Computed values

the reaction Ni(iPr-amd)2* → Ni(CH3CH(CH2)NC(CH3)NCH(CH3)CH3)(iPr-amd)* + H* on Al/Ni-terminated NiAl(110) precovered with 8.5 H per nm² (1.64 nm² cell, iPr-amd: N,N'-diisopropylacetamidinate) was studied in harmonic transition-state theory on rev-vdW-DF2 (remark: this method missed its lab check on clean surfaces' barriers; the barrier may be too low, as DFT didn't follow the whole path; may be too fast, as any rise to the separated fragments isn't counted), where its log10 of the forward rate constant in s⁻¹ (200 °C) equals 2.1.